{"compound": "ordered Hf0.5Zr0.5O2", "space_group": "Pc", "system": "La–Ti complex (La(Zr)–Ti(Hf)), ferroelectric orthorhombic phase with alternating (001) planes of Hf and Zr, q = 0, S = 1/2, near-C1 symmetry", "method": "PBEsol on HSE06 geometries", "remark": "a lower, rearranged state exists", "sum of Hf atomic spin populations [electrons]": 0.00, "sum of La atomic spin populations [electrons]": 0.02, "sum of O atomic spin populations [electrons]": 1.01, "sum of Ti atomic spin populations [electrons]": -0.02, "sum of Zr atomic spin populations [electrons]": -0.01}
{"compound": "m-HfO2", "system": "Lu–Zr complex (Lu(Hf)–Zr(Hf)), defect charge 0, electron spin 1/2, point symmetry ~C1", "method": "DD-PBE0 on HSE06 geometries", "sum of Hf atomic spin populations [electrons]": -0.03, "sum of Lu atomic spin populations [electrons]": 0.00, "sum of O atomic spin populations [electrons]": 1.03, "sum of Zr atomic spin populations [electrons]": 0.00}